crystal & symmetry & method & result \\
\hline
Ce$_{2}$I$_{3}$Br$_{2}$ & C2/m & r2SCAN+U & nearest neighbours (Ce–Br) 3.05 Å; nearest neighbours (Ce–I) 3.30 Å \\
CsKAsP$_{2}$ & Fmmm & r2SCAN+rVV10 & nearest neighbours (P–P) 2.14 Å; nearest neighbours (As–P) 2.28 Å; nearest neighbours (K–P) 3.32 Å; nearest neighbours (Cs–P) 3.62 Å \\
C$_{13}$H$_{9}$N$_{5}$O$_{5}$Zn & C2/c & r2SCAN+rVV10 & nearest neighbours (C–H) 1.07 Å; nearest neighbours (O–N) 1.24 Å; nearest neighbours (C–O) 1.26 Å; nearest neighbours (C–N) 1.32 Å; nearest neighbours (C–C) 1.36 Å; nearest neighbours (Zn–N) 2.05 Å \\
V$_{2}$Ni$_{9}$Ga & P4/mmm & r²SCAN & nearest neighbours (V–Ni) 2.44 Å; nearest neighbours (Ni–Ni) 2.47 Å; nearest neighbours (Ni–Ga) 2.49 Å \\
Sr2NpPuN4 & P2/m & r²SCAN & nearest neighbours (Np–N) 2.39 Å; nearest neighbours (Pu–N) 2.40 Å; nearest neighbours (Sr–N) 2.71 Å \\
LaMgPt & Pnma & r²SCAN & nearest neighbours (Mg–Pt) 2.81 Å; nearest neighbours (La–Pt) 3.08 Å \\
La2Rh5Si2 & P4/mmm & r²SCAN & nearest neighbours (Rh–Si) 2.33 Å; nearest neighbours (La–Rh) 2.96 Å \\
PuBr$_{2}$ & P6$_{3}$mc & r2SCAN+rVV10 & nearest neighbours (Pu–Br) 2.95 Å \\
CuGaAl$_{2}$ & P4/mmm & r²SCAN & nearest neighbours (Cu–Al) 2.58 Å; nearest neighbours (Ga–Ga) 2.79 Å \\
Sr$_{6}$Pd$_{2}$Pt & Pnnm & r²SCAN & nearest neighbours (Sr–Pt) 2.98 Å; nearest neighbours (Sr–Pd) 3.03 Å \\
C$_{4}$H$_{4}$N$_{2}$O$_{2}$ & Pbca & r2SCAN+rVV10 & nearest neighbours (H–O) 0.98 Å; nearest neighbours (C–H) 1.10 Å; nearest neighbours (C–N) 1.15 Å \\
RbAg$_{2}$HfBr$_{8}$ & P$\bar{1}$ & r2SCAN+rVV10 & nearest neighbours (Ag–Br) 2.58 Å; nearest neighbours (Hf–Br) 2.59 Å; nearest neighbours (Rb–Br) 3.39 Å \\
tetragonal KZn2AcF8 & I-4 & r²SCAN & nearest neighbours (Zn–F) 1.91 Å; nearest neighbours (Ac–F) 2.50 Å; nearest neighbours (K–F) 2.66 Å \\
Ho3Ag4Sn4 & Immm & r²SCAN & nearest neighbours (Ag–Sn) 2.72 Å; nearest neighbours (Ho–Sn) 3.18 Å; nearest neighbours (Ho–Ag) 3.23 Å \\
CsK$_{2}$NbO$_{4}$ & I$\bar{4}$2m & r²SCAN & nearest neighbours (Nb–O) 1.86 Å; nearest neighbours (K–O) 2.62 Å; nearest neighbours (Cs–O) 3.26 Å \\
GdHoAg$_{2}$O$_{4}$ & P$\bar{3}$m1 & r²SCAN & nearest neighbours (Ag–O) 2.06 Å; nearest neighbours (Ho–O) 2.28 Å; nearest neighbours (Gd–O) 2.30 Å \\
U$_{2}$As & P2$_{1}$/m & r²SCAN & nearest neighbours (U–U) 2.55 Å; nearest neighbours (U–As) 2.94 Å \\
Zr2V2Ru & I4/mmm & r²SCAN & nearest neighbours (V–V) 2.65 Å; nearest neighbours (Zr–Ru) 2.82 Å \\
FrLaHgSe3 & Cmcm & r2SCAN+rVV10 & nearest neighbours (Hg–Se) 2.61 Å; nearest neighbours (La–Se) 3.01 Å; nearest neighbours (Fr–Se) 3.67 Å \\
CsUSeS & R3m & r2SCAN+rVV10 & nearest neighbours (U–S) 2.85 Å; nearest neighbours (U–Se) 2.95 Å; nearest neighbours (Cs–S) 3.48 Å \\
Ir4Ga8B & I41/acd & r²SCAN & nearest neighbours (Ir–B) 2.13 Å; nearest neighbours (Ir–Ga) 2.58 Å \\
CsLiSO$_{4}$ & Pnma & r²SCAN & nearest neighbours (S–O) 1.47 Å; nearest neighbours (Li–O) 1.89 Å; nearest neighbours (Cs–O) 3.20 Å \\
Sr$_{2}$CePtO$_{6}$ & C2/m & r²SCAN & nearest neighbours (Pt–O) 2.01 Å; nearest neighbours (Ce–O) 2.21 Å; nearest neighbours (Sr–O) 2.55 Å \\
RbTlIBr & P4/mmm & r2SCAN+rVV10 & nearest neighbours (Rb–Br) 3.44 Å; nearest neighbours (Tl–I) 3.44 Å \\
KNaTiF$_{6}$ & P312 & r²SCAN & nearest neighbours (Ti–F) 1.88 Å; nearest neighbours (Na–F) 2.27 Å; nearest neighbours (K–F) 2.67 Å \\
Eu$_{3}$SbO$_{6}$ & R$\bar{3}$ & r²SCAN & nearest neighbours (Sb–O) 2.01 Å; nearest neighbours (Eu–O) 2.36 Å \\
Tl$_{2}$Cu$_{2}$PaS$_{4}$ & C2/m & r²SCAN & nearest neighbours (Cu–S) 2.31 Å; nearest neighbours (Pa–S) 2.71 Å; nearest neighbours (Tl–S) 3.21 Å \\
CaLaMgZn & P4mm & r²SCAN & nearest neighbours (Ca–Zn) 3.16 Å; nearest neighbours (La–Zn) 3.23 Å; nearest neighbours (Ca–Mg) 3.46 Å \\
Zr$_{4}$NiRu & I422 & r²SCAN & nearest neighbours (Zr–Ni) 2.76 Å; nearest neighbours (Zr–Ru) 2.76 Å \\
Zr$_{6}$ZnGa$_{2}$ & P$\bar{6}$2m & r²SCAN & nearest neighbours (Zr–Zn) 2.73 Å; nearest neighbours (Zr–Ga) 2.83 Å \\
MnSO$_{3}$·3H$_{2}$O & P2$_{1}$2$_{1}$2$_{1}$ & r2SCAN+U+rVV10 & nearest neighbours (H–O) 0.97 Å; nearest neighbours (S–O) 1.54 Å; nearest neighbours (Mn–O) 2.15 Å \\
BaPtSbO$_{6}$ & P312 & r²SCAN & nearest neighbours (Pt–O) 1.98 Å; nearest neighbours (Sb–O) 2.00 Å; nearest neighbours (Ba–O) 2.69 Å \\